{"formula": "Hf4CsN5", "sg": "No. 166", "xc": "r2SCAN+rVV10", "theoretical density [g cm⁻³]": 11.17, "E_coh per atom [eV per atom]": 6.86, "electronic density of states at the Fermi level N(EF) [per eV per atom]": 0.17}
{"formula": "Ni2Ca2Li", "sg": "No. 166", "xc": "r²SCAN", "theoretical density [g cm⁻³]": 2.70, "E_coh per atom [eV per atom]": 3.06, "electronic density of states at the Fermi level N(EF) [per eV per atom]": 0.608}
{"formula": "HfSiO4", "sg": "I41/amd", "observed": "density = 6.976 g/cm³ (hafnon, X-ray)", "xc": "GGA-PBEsol", "theoretical density [g cm⁻³]": 6.95, "decomposition energy ΔEd (compound minus competing phases) [meV per atom]": -36}
{"formula": "MoGaO3", "sg": "No. 15", "xc": "r2SCAN+U", "theoretical density [g cm⁻³]": 5.46, "decomposition energy ΔEd (compound minus competing phases) [meV per atom]": 92}
{"formula": "2H-gallium arsenide", "observed": "GaAs (F-43m): cohesive energy = 3.26 eV per atom (printed per chemical bond, four bonds per atom pair); GaAs (zincblende, F-43m): density = 5.317 g/cm³ (300 K)", "xc": "r²SCAN", "theoretical density [g cm⁻³]": 5.28, "decomposition energy ΔEd (compound minus competing phases) [meV per atom]": 11, "E_coh per atom [eV per atom]": 3.30}
{"formula": "Ta4Ir4Sr3Ba4KO24", "sg": "No. 215", "xc": "r²SCAN", "theoretical density [g cm⁻³]": 8.73, "decomposition energy ΔEd (compound minus competing phases) [meV per atom]": 25, "E_coh per atom [eV per atom]": 6.17, "electronic density of states at the Fermi level N(EF) [per eV per atom]": 0.28}
{"formula": "Ir3Ni2La", "sg": "No. 191", "xc": "GGA-PBEsol", "theoretical density [g cm⁻³]": 14.48, "decomposition energy ΔEd (compound minus competing phases) [meV per atom]": -17, "electronic density of states at the Fermi level N(EF) [per eV per atom]": 0.83}
{"formula": "Ti5Si3", "sg": "P63/mcm", "observed": "density = 4.31 g/cm³ (hexagonal)", "xc": "r²SCAN", "theoretical density [g cm⁻³]": 4.38, "E_coh per atom [eV per atom]": 5.48, "electronic density of states at the Fermi level N(EF) [per eV per atom]": 0.489}
{"formula": "Ti6Hf2ScN11", "sg": "No. 8", "xc": "r²SCAN", "theoretical density [g cm⁻³]": 6.32, "E_coh per atom [eV per atom]": 6.69, "electronic density of states at the Fermi level N(EF) [per eV per atom]": 0.241}
{"formula": "BC2N", "sg": "Cm", "xc": "r2SCAN+rVV10", "theoretical density [g cm⁻³]": 2.31, "decomposition energy ΔEd (compound minus competing phases) [meV per atom]": 109, "E_coh per atom [eV per atom]": 7.22}
{"formula": "KZr3C2S2", "sg": "R-3m", "xc": "r²SCAN", "theoretical density [g cm⁻³]": 4.87, "decomposition energy ΔEd (compound minus competing phases) [meV per atom]": 26, "E_coh per atom [eV per atom]": 6.28, "electronic density of states at the Fermi level N(EF) [per eV per atom]": 0.13}
{"formula": "ordered Mg0.25Zn1.75GeO4", "sg": "No. 10", "xc": "r²SCAN", "theoretical density [g cm⁻³]": 5.93, "E_coh per atom [eV per atom]": 4.42}